Calculated properties

We ran PBEsol on ordered Mg0.2Cd0.8Te (space group R3m) (remark: without LO-TO splitting) and found that its highest zone-center phonon is 261 cm-1.

We ran HSE06 on Al at the Mg position (AlMg) (site 2 of 4) in Ca3Mg7Ag4 (space group C2/m) (1 in 21) and found that its density of states within about 0.4 eV of the Fermi level is 0.445 states/eV per atom.